Calculated properties

| Formula | Case | Functional | Remark | ΔEB(O 1s, initial state) with respect to the pristine-film O average [eV] | Initial-state ΔBE(O 1s) vs. the same atom without the defect [eV] |
|---|---|---|---|---|---|
| amorphous ternary oxide containing indium and zinc in a mole ratio of 2 to 1 | O atom (neighbours In at 2.06 Å (which has 5 O), In at 2.08 Å (5 O), In at 2.09 Å (4 O); 2.54 Å from the defect) at an O vacancy with one H 3.3 Å away (charge -1; as H on metal; the missing O was bonded to 3 In and 1 Zn; the metals nearest to the vacant site are In at 1.8 Å, In at 1.9 Å, In at 2.0 Å, In at 3.4 Å and In at 3.5 Å) | r2SCAN | not checked against measurements; a learned potential made the glass; metals trap two of the electrons, and in HSE06 such forms are almost never as stable as charge +1; without the cell's charged background, about 0.2 eV higher per unit of positive charge; with the core hole its sign may differ | -0.79 | -0.79 |
| amorphous In-Ga-Zn oxide (In:Ga:Zn = 1:3:2) | O atom (bonded to 1 In, 1 Ga and 1 Zn; 3.98 Å from the defect) at interstitial H (charge -1; as H on metal; nearest metals Zn at 1.6 Å, Ga at 1.9 Å, Ga at 2.7 Å, Zn at 2.7 Å and Zn at 3.6 Å) | r2SCAN | not checked against measurements; a learned potential made the glass; usually not the lowest form at this charge; without the cell's charged background, about 0.2 eV higher per unit of positive charge; with the core hole its sign may differ | -0.27 | -0.12 |